First-principles data

one Ti atom on free-standing graphene with a six-atom hole (one ring) whose 6 rim atoms each carry one F
functional: rev-vdW-DF2 on r2SCAN+rVV10 geometries
remark: the same calculation in r2SCAN+rVV10 missed its lab check
relative energy of the permeation transition state (reference: isolated atom): -1.71 eV
relative energy of the pass-through transition state (zero: adatom on pristine sheet): 0.05 eV

amorphous Ga-Zn mixed oxide with a molar Ga-to-Zn ratio of 1:1, Ga atom (neighbours O at 1.88, 1.88 and 1.89 Å; nearest metal Zn at 2.94 Å; 1.81 Å from the defect) with the most spin in its sphere at an O vacancy (charge +1; the missing O was bonded to 2 Ga and 1 Zn; nearest metals Ga at 1.8 Å, Zn at 2.5 Å, Ga at 2.7 Å, Zn at 3.6 Å and Ga at 3.7 Å)
functional: LAK on r2SCAN geometries
remark: a learned potential made the glass; this form is never the stable one in HSE06
s-like net spin within the atom's PAW radius: 0.178 electrons
p-orbital spin population in the atom's PAW sphere: 0.125 electrons
net spin of d character in the atom's projector augmented-wave sphere: -0.003 electrons

the gas-phase dissociative ionization e⁻ + NbI → Nb + I⁺ + 2 e⁻
functional: B2GP-PLYP-D3(BJ)//ωB97X-D3(BJ)
remark: not checked against measurements; includes a large, rough spin-orbit shift
thermodynamic energy threshold E_thr at 0 K: 13.62 eV

aluminum antimonide (AlSb) (space group F-43m), manganese replacing aluminum (MnAl)
functional: r2SCAN+rVV10 with HSE06 band edges
remark: a further charge may be stable; this method missed its lab check
highest thermodynamically stable charge state: 0.00 e
lowest charge state that is stable: -1 e

a-InGaZnO4 (low density, 5.53 g/cc), O atom (bonded to 2 In and 1 Zn; 4.00 Å from the defect) at an O vacancy holding two H (charge +2; as one H on metal and a hydroxyl; the missing O was bonded to 4 In; nearest metals In at 2.3 Å, In at 2.3 Å, In at 2.3 Å, In at 2.6 Å and Ga at 3.6 Å)
functional: r2SCAN
remark: not checked against measurements; a learned potential made the glass; without the cell's charged background, about 0.2 eV higher per unit of positive charge; with the core hole its sign may differ
initial-state O 1s core-level binding energy shift relative to the O average in the defect-free film: 0.01 eV
initial-state O 1s core-level binding energy shift relative to the same atom in the defect-free structure: 0.20 eV

the gas-phase reaction ZrCl4(PH3) → ZrCl4 + PH3
functional: a collision-limit estimate on r2SCAN-D4//PBE0-D3(BJ)
remark: not checked against measurements; at the collision or kT/h limit
log₁₀ of the upper-bound high-pressure-limit rate coefficient in s⁻¹ at 300 °C: 13.1

the reaction CH3N(CH2)CH2O* → CH3N(CH2)CHO* + H* on Cu(111)
functional: rev-vdW-DF2
remark: this method missed its lab check
forward activation barrier from the adsorbed reactant: 0.60 eV

otherwise H-covered GaN(0001), reaction NH3(g) + CH3* → NH2* + CH4(g) (exchange with a surface group; the molecule's H atom bonds to the surface group's C atom, and the rest of the molecule stays on the surface) at a surface B atom next to Ga, H on three top atoms in four, a neighbouring Ga bears H, 1.05 nm² cell
functional: transition-state theory on RPBE//r2SCAN+rVV10
remark: not checked against measurements
log₁₀ of the rate of crossing the barrier from the gas, per free site, in s⁻¹, at p = 1 Torr and T = 700 °C: -1.1
log₁₀ of the rate of crossing the barrier from the gas, per free site, in s⁻¹, at p = 1 Torr and T = 900 °C: -0.4
log₁₀ of the rate of crossing the barrier from the gas, per free site, in s⁻¹, at p = 1 Torr and T = 1100 °C: 0.1
log10[k(700 °C)/s⁻¹], starting from the adsorbed state: 4.2
log10[k(900 °C)/s⁻¹], starting from the adsorbed state: 5.8
log10[k(1100 °C)/s⁻¹], starting from the adsorbed state: 6.9

β-Si3N4(0001) with 6.0 surface NH2 and 6.0 surface NH species per square nanometre, reaction N-H* + WCl5 → N-WCl4* + HCl (first ligand exchange), 1.50 nm² supercell
functional: HSE06-D3(BJ)//r2SCAN+rVV10
remark: r2SCAN+rVV10 missed its lab check on barriers; a lower path may exist; includes a rearrangement after desorption
overall barrier height, largest energy difference between any state and a later, higher one, counting desorption: 0.52 eV

the aqueous cleavage of the Si-Ge bond of SiH2(GeH3)-GeH3 (a cluster model of SiGe) by HO2⁻ (keeping its O-O bond), 3 further explicit waters, etchant at 1 mol/L, associative path
functional: ωB97M-V/SMD//B3LYP-D4
remark: this method missed its lab check
ΔGRC relative to isolated reactants (T = 25 °C): 19.8 kJ/mol
ΔG_TS1 relative to the sum of the isolated reactants (Si–O bond making, T = 25 °C): 30.1 kJ/mol
Gibbs energy change from the separated reactants to the first intermediate (adduct) at 25 °C: 16.7 kJ/mol
Gibbs energy of the 2nd intermediate with respect to the infinitely separated reactants at 25 °C (bond ruptured, new group attached to the centre): 28.4 kJ/mol
Gibbs free energy change at 25 °C from the isolated reactants to the third transition state (transfer of hydrogen): 36.7 kJ/mol
relative Gibbs energy of the post-reaction complex (25 °C, separated reactants as zero): -52.8 kJ/mol

interstitial O2 in a-InGaZnO with In:Ga:Zn = 5:1:3, at a site beside a void where it rests at charge 0 as a triplet O2 molecule, with O bonded to Zn at 2.47 Å, In at 2.64 Å, and O bonded to Zn at 2.40 Å, Fermi level at the conduction band minimum, against O2 gas
functional: DD-PBE0
remark: a learned potential made the glass; not checked against measurements, and a related check on crystals missed; without dispersion; one site in one model
E_form, charge state 0: 1.85 eV
E_form, charge state -2: -0.17 eV

tetragonal (P42/nmc) ZrO2:Sr with Sr at a cation-site fraction of 3.12% and compensating V_O at an O-site fraction of 1.56%, coherent with the (111) plane of the polar phase at -2% biaxial strain, in its own most stable orientation, one SQS supercell (Zr31SrO63)
functional: LDA
remark: not checked against measurements
smallest of the three pseudocubic lattice parameters: 5.031 angstrom
intermediate-length cell edge in the pseudocubic setting: 5.035 angstrom
max(apc, bpc, cpc): 5.110 angstrom

In-Ga-Zn oxide (amorphous, 1:3:6 metal atomic ratio), O atom (neighbours Zn at 1.98 Å (which has 4 O), Zn at 2.01 Å (3 O), Zn at 2.03 Å (4 O), In at 2.09 Å (4 O)), quenched, defect-free, sample ID 1, 1 eV broadening applied, energy calibrant: measured ZnO peak
functional: r2SCAN with a full core hole
remark: not checked against measurements; a learned potential made the glass
O K-edge XANES peak height (absolute cross section, peak 1 of 4): 0.92 Mb
O K-edge absorption cross section at the 2nd of 4 peaks: 1.16 Mb
maximum cross-section of the 3rd of 4 peaks in the O K-edge absorption spectrum: 0.39 Mb
O K-edge XAS intensity at the top of peak 4 of 4 (as a cross section): 0.34 Mb

gas-phase reaction Ge(SiH3)Cl3 → GeCl3 + SiH3
functional: a collision-limit estimate on ωB97M-V//PBE0-D3(BJ)
remark: not checked against measurements
log₁₀ of the upper-bound high-pressure-limit rate coefficient in s⁻¹ at 200 °C: -13.9
log₁₀ of the upper-bound high-pressure-limit rate coefficient in s⁻¹ at 300 °C: -8.2
log₁₀ of the upper-bound high-pressure-limit rate coefficient in s⁻¹ at 400 °C: -4.3

decomposition of adsorbed Al(N(CH3)2)Cl to adsorbed AlCl and N(CH3)2 on the Al/Co termination of CoAl(110)
functional: RPBE//rev-vdW-DF2
remark: this method puts whole depositions too far uphill
reaction energy for separately adsorbed reactants and products: 0.33 eV

bare Mo(110), band of the C-C stretch of CH3 bonded to C (mixed with the rock of CH3 bonded to C; skeletal bend at S bonded to C and three Mo; one mode per cell) at the reacting site after the step EtSH → SEt* + H* (EtSH dissociates at a bond to H), 1.1 nm² cell
functional: PBEsol
remark: not checked against measurements; the product may have lower forms
IR intensity per cell with the field normal to the surface: 0.4 km/mol

In-Ga-Zn oxide (amorphous, 1:2:1 metal atomic ratio), O atom (bonded to 1 In and 2 Ga; 2.76 Å from the defect) at interstitial H (charge -1; as a hydroxyl; nearest metals Ga at 2.3 Å, Zn at 2.3 Å, In at 2.6 Å, Ga at 2.8 Å and Ga at 3.0 Å)
functional: r2SCAN
remark: not checked against measurements; a learned potential made the glass; it may ionize in a larger cell; metals trap two of the electrons, and in HSE06 such forms are almost never as stable as charge +1; without the cell's charged background, about 0.2 eV higher per unit of positive charge; with the core hole its sign may differ
initial-state O 1s core-level binding energy shift relative to the O average in the defect-free film: 0.30 eV
initial-state O 1s core-level binding energy shift relative to the same atom in the defect-free structure: 0.07 eV

initially bare diamond(100), with symmetric dimers (2×1), after adsorbing 2.0 F per nm², reaction HF(g) → F(surface) + 1/2 H2(g), 1.01 nm² cell
functional: rev-vdW-DF2//r2SCAN+rVV10
remark: r2SCAN+rVV10 missed its lab check on metals; r2SCAN+rVV10's magnetism here may be an artefact
avg. reaction energy, zero to current coverage: -1.06 eV

hydrolysis of the Si–O bond in the SiO2 cluster model Si(OH)3-OSiH3 by H2O in aqueous solution, associative mechanism, in pure water, 6 extra water molecules treated explicitly
functional: ωB97M-V/SMD//B3LYP-D4
remark: this method missed its lab check
largest free energy barrier at 25 °C measured from the reactants or any preceding minimum: 78.0 kJ/mol
log10 of the per-bond transition state theory rate in s⁻¹ at 25 °C in pure H2O: -0.9

α-cristobalite SiO2(101) with 4.9 single silanols per nm², etch step (*O)2(*S)SiF + HF(g) + HF(g) → (*O)(*S)SiF2 + *OH + HF(g) (HF breaking the Si-O back bond, with a second HF as the proton's relay; S in place of one of the site's O neighbours), 1.63 nm² cell
functional: r2SCAN+rVV10
ΔE_ZPE for the barrier measured from the adsorbed state: -0.07 eV
ΔZPE of the transition state relative to the separated reactants: 0.10 eV
ZPE correction to ΔE_coads of both molecules before reaction: 0.17 eV
zero-point energy correction to the reaction energy, from separated reactants to separated products: 0.09 eV

H atom transfer from adsorbed SiHI to the Si-terminated (112) surface of tetragonal WSi2, leaving SiI*
functional: r2SCAN+rVV10//rev-vdW-DF2
remark: not checked against measurements
reaction energy for separately adsorbed reactants and products: -0.23 eV

amorphous HfO2 with 6.7 OH per 100 Å² of surface, reaction Hf(NMe2)4 → HfC8H24N4(H)* (in which the surface's O-H bond parts, with what it took from the surface in brackets; Hf(NMe2)4 = tetrakis(dimethylamido)hafnium) at a full inhibitor layer of methanesulfonic acid (bound by MeSO3H + OH* → CH3SO3* + H2O; 4.2 per nm²), surface cell area 1.19 nm²
functional: r2SCAN+rVV10
remark: one patch of a glass that a learned potential made; other bonds change too
q_Bader of the reacting O atom at the transition state: -1.33 e
q_Bader of the reacting H atom at the transition state: 0.57 e
q_Bader of the reacting N atom at the transition state: -1.21 e

polar orthorhombic (Pca21) Hf0.75Zr0.25O2 with Sr on 6.25% of the cation sites and compensating vacancies on 3.12% of the O sites, no applied stress, random alloy modelled by one Hf23Zr7Sr2O62 SQS, single-domain, axis convention: 1 the longest axis, 3 parallel to P on the fluorite-referenced branch
functional: r2SCAN
remark: not checked against measurements
piezoelectric tensor element e33: -1.28 C m⁻²
piezoelectric tensor element e31: -1.47 C m⁻²
piezoelectric tensor element e32: -1.70 C m⁻²
piezoelectric tensor element e15: -0.35 C m⁻²
piezoelectric tensor element e24: 0.49 C m⁻²

gas-phase dissociative electron attachment e⁻ + ZnMe(O2CH) → ZnMe⁻ + O2CH
functional: r2SCAN-D4//ωB97X-D3(BJ)
remark: not checked against measurements
thermodynamic energy threshold E_thr at 0 K: 3.59 eV